First-principles data

BaSrBi2O6 [P21]
functional: DFT (r2SCAN)
electrons per atom (filled shells, O 2p): 5.1
band centre from the valence band top (filled shells, O 2p): -2.64 eV

intermetallic Ba2InAl7 [#115]
functional: DFT (r2SCAN)
electrons per atom (filled shells, Al 3p): 2.4
band centre from the Fermi level (filled shells, Al 3p): -2.93 eV

intermetallic La6RuIr2Au [#146]
functional: DFT (r2SCAN)
electrons per atom (filled shells, La 5d): 2.0
band centre from the Fermi level (filled shells, La 5d): -2.13 eV
electrons per atom (filled shells, La 4f): 0.2
band centre from the Fermi level (filled shells, La 4f): -2.05 eV
electrons per atom (filled shells, Ru 4d): 7.4
band centre from the Fermi level (filled shells, Ru 4d): -1.99 eV

C16H10CrO6S [P21/m]
functional: r2SCAN+rVV10
electrons per atom (filled shells, Cr 3d): 5.4
band centre from the valence band top (filled shells, Cr 3d): -1.75 eV
electrons per atom (filled shells, H 1s): 0.7
band centre from the valence band top (filled shells, H 1s): -5.64 eV
electrons per atom (filled shells, C 2p): 2.6
band centre from the valence band top (filled shells, C 2p): -5.13 eV